Simulation summary

Q: What does r2SCAN+rVV10 give for Y<sub>4</sub>RhSe<sub>2</sub> in No. 63?
A: The ρλ along the worst axis is 53.8 ×10⁻¹⁶ Ω m² and the current spin polarization is 21 %.

Q: What does r²SCAN give for Mn<sub>3</sub>Fe<sub>2</sub>Ge<sub>3</sub> in No. 193?
A: The ρλ along the worst axis is 25.7 ×10⁻¹⁶ Ω m² and the current spin polarization is 32 %.

Task: estimate the r2SCAN+rVV10 result for Ca<sub>2</sub>Y<sub>3</sub>Te<sub>6</sub> in No. 12.
Answer: ρλ along the worst axis 48.5 ×10⁻¹⁶ Ω m²

Task: estimate the r²SCAN result for La<sub>2</sub>Rh<sub>3</sub>Ir in No. 166.
Answer: ρλ along the worst axis 20.0 ×10⁻¹⁶ Ω m²

Task: estimate the r²SCAN result for ordered YGa<sub>0.75</sub>Al<sub>0.25</sub> in No. 25.
Answer: ρλ along the worst axis 38.1 ×10⁻¹⁶ Ω m² and current spin polarization 28 %

Q: What does r2SCAN+rVV10 give for YScAsTe in No. 160?
A: The ρλ along the worst axis is 71.7 ×10⁻¹⁶ Ω m².

Q: What does r²SCAN give for La<sub>2</sub>Co<sub>4</sub>Ge<sub>3</sub>P in No. 99?
A: The ρλ along the worst axis is 16.6 ×10⁻¹⁶ Ω m² and the current spin polarization is 35 %.

Q: What does r²SCAN give for Fe3PdP2 in Pmc21?
A: The ρλ along the worst axis is 69.4 ×10⁻¹⁶ Ω m².

Task: estimate the r2SCAN+rVV10 result for AuSn<sub>4</sub>Se<sub>2</sub>S in No. 10.
Answer: ρλ along the worst axis 22.2 ×10⁻¹⁶ Ω m²

Q: What does r²SCAN give for RhGeO<sub>4</sub> in No. 65?
A: The ρλ along the worst axis is 149 ×10⁻¹⁶ Ω m².

Q: What does r²SCAN give for YbZnSn in No. 186?
A: The ρλ along the worst axis is 74.0 ×10⁻¹⁶ Ω m².

Task: estimate the r²SCAN result for ScB<sub>2</sub>C<sub>2</sub> in No. 55.
Answer: ρλ along the worst axis 23.1 ×10⁻¹⁶ Ω m²

Q: What does r²SCAN give for LiSr<sub>2</sub>Pt<sub>4</sub>Ge<sub>3</sub> in No. 115?
A: The ρλ along the worst axis is 27.4 ×10⁻¹⁶ Ω m².

Task: estimate the r²SCAN result for Pd<sub>2</sub>AuIn<sub>2</sub> in No. 127.
Answer: ρλ along the worst axis 14.4 ×10⁻¹⁶ Ω m²

Q: What does r2SCAN+rVV10 give for IrHCl6 in C2/m?
A: The ρλ along the worst axis is 274 ×10⁻¹⁶ Ω m².

Q: What does r²SCAN give for CaY<sub>2</sub>Ni<sub>4</sub>Al<sub>2</sub> in No. 12?
A: The ρλ along the worst axis is 27.7 ×10⁻¹⁶ Ω m².